PBEsol predicts that neutral antisite sodium on the molybdenum sublattice (Na_Mo) in NaMoCl6 (R-3) (32-atom cell) has a density of states within about 0.4 eV of the Fermi energy of 0.616 states/eV per atom, a spin polarization near EF of -18.18 %, a net spin magnetisation per cell of 0.974 Bohr magnetons and a maximum local spin moment of 0.128 Bohr magnetons. PBEsol predicts that the (010) surface of Pd4Cu3In2 (C2/m) (6.0 Å film) has a WF of 4.73 eV. HSE06 gives Fr4RbBr5(100) (Immm) (5.1 Å film) an average nearest-neighbor distance ⟨dNN⟩ of 3.445 Å, a vertical distance between the film's topmost and bottommost nuclei of 2.511 Å and a shortest interatomic distance d_min of 3.275 Å. HSE06 gives KIrS2(11-20) (R3m) (16.6 Å film) an electron affinity χ of 2.47 eV.